Simulation summary

r2SCAN+rVV10 run on polar o-Hf0.5Zr0.5O2 with 6.25% of the cations replaced by Co and 3.12% of the O sites left vacant as compensation, stress-free, Hf15Zr15Co2O62 SQS supercell, one configuration finished: mean Born effective charge of Co = 2.30 e, mean Born effective charge of Hf = 5.20 e, mean Born effective charge of Zr = 5.31 e, mean Born effective charge of O = -2.62 e
r2SCAN+rVV10 run on HfO2 with the monoclinic P21/c structure, Co acceptors on 9.38% of the cation sublattice, O-site vacancies (4.69%) providing charge compensation, stress-free, Hf29Co3O61 SQS supercell, one configuration finished: mean Born effective charge of Co = 2.22 e, mean Born effective charge of Hf = 5.06 e, mean Born effective charge of O = -2.51 e